{"compound": "initially bare TiN(100), then modified (N replaced by 3 F: 5.6 per nm²)", "system": "recoil ejection of F from the surface, kick along the outward normal to the F atom, which has 1 F-Ti bond to the surface and lies 0.02 Å below the highest atom, 0.71 nm² cell at 0 K, one trajectory after a recoil of 8.328 eV", "method": "r2SCAN molecular dynamics", "remark": "the fragment may still share charge with the slab where its flight was stopped", "instantaneous Ek of F in the surface-normal direction at 5.93 fs [eV]": 7.69, "instantaneous Ek of F in the surface-normal direction at 12.25 fs [eV]": 6.30, "instantaneous Ek of F in the surface-normal direction at 18 fs [eV]": 5.09, "instantaneous Ek of F in the surface-normal direction at 25.59 fs [eV]": 3.89, "instantaneous Ek of F in the surface-normal direction at 33.98 fs [eV]": 3.02, "instantaneous Ek of F in the surface-normal direction at 44.7 fs [eV]": 2.41}
{"compound": "TiBe", "space_group": "Pm-3m", "system": "r2SCAN structure", "method": "HSE06 + Boltzmann transport with a constant mean free path", "remark": "the same calculation in r2SCAN missed its lab check; it may really have a gap in this method", "initial slope dρ_H/dB of the ordinary Hall resistivity at 295 K (negative if electron-like) [×10⁻¹⁰ m³/C]": 18.2}
{"compound": "gaseous Zr(SiH3)(OMe)3", "system": "name: trimethoxo(silyl)zirconium", "method": "r2SCAN-D4//ωB97X-D3(BJ)", "remark": "not checked against measurements", "vertical ionization energy [eV]": 8.12, "adiabatic IE [eV]": 7.48, "adiabatic EA [eV]": 0.19, "VDE of the anion [eV]": 1.05}
{"compound": "unsupported 6-cation-layer HfO₂ (001) slab cleaved from the tetragonal P42/nmc phase", "system": "indexed on a 3.6 × 3.6 × 5.2 Å cell, with 2 × (O replaced by NH) on each face per 25 Å² cell", "method": "r2SCAN+rVV10", "remark": "not checked against measurements; it may have no barrier to the lower form; sensitive to the arrangement of H; only metastable; the k-mesh can miss a band edge", "ionisation energy I (mean of top and bottom faces) [eV]": 4.55, "Eea averaged over the two sides [eV]": 1.62, "computed bandgap (counting any surface states) [eV]": 2.93}
{"compound": "gaseous MoO(NMe2)", "system": "name: (dimethylamido)oxomolybdenum", "method": "ωB97M-V//ωB97X-D3(BJ)", "Mo(5s) character of the attached electron's orbital at the anion's equilibrium geometry [%]": 61, "Mo(4d) character of the attached electron's orbital at the anion's equilibrium geometry [%]": 28, "O(2p) character of the attached electron's orbital at the anion's equilibrium geometry [%]": 4, "fraction of the relaxed anion's excess-electron orbital outside the occupied free-atom shells [%]": 5, "RMS radius of the excess-electron orbital in the relaxed anion [angstrom]": 2.2}
{"compound": "diamond cubic Si", "space_group": "Fd-3m", "system": "Sn on Si's site next to interstitial C, charge -1, spin 1/2, about Cs symmetry, nucleus: Si with 4 Si at 2.33 to 2.36 Å, 3.72 Å from the atom with the most spin, mean of 2 alike", "method": "PBEsol on HSE06 geometries", "remark": "probably depends on the cell's size", "∫(ρ↑ − ρ↓) dV over the atom's Voronoi cell [electrons]": 0.024}
{"compound": "bare wurtzite ZnO(10-10)", "system": "recoil ejection of O from the surface, kick along the outward normal to the O atom, which has 3 O-Zn bonds to the surface and is outermost, 1.34 nm² cell at 0 K", "method": "r2SCAN molecular dynamics", "remark": "not checked against measurements; from the kinematics of one elastic head-on hit from behind, so not a sputtering threshold", "minimum incident He ion energy to reach the recoil threshold [eV]": 10.8, "minimum incident Ne ion energy to reach the recoil threshold [eV]": 6.98, "minimum incident Ar ion energy to reach the recoil threshold [eV]": 8.43, "minimum incident Kr ion energy to reach the recoil threshold [eV]": 12.8, "minimum incident Xe ion energy to reach the recoil threshold [eV]": 17.8, "min. e-beam energy for threshold recoil [keV]": 48.0}
{"compound": "capacitor at V = 0 (film: wurtzite AlN (0001), both electrodes: NiAl (001) with Ni termination)", "system": "8 cation planes thick, CsCl-type NiAl strained to fit the film, abrupt single-domain model, at the interface that the polarization points toward", "method": "r2SCAN+rVV10", "remark": "not checked against measurements; the electrode is strained by up to 6.0%", "Al(film)–Ni(electrode) contacts per unit interface area [per nm²]": 30.9, "smallest interatomic separation between film-side Al and electrode-side Ni [angstrom]": 2.46, "average Al(film)–Ni(electrode) bond length [angstrom]": 2.62}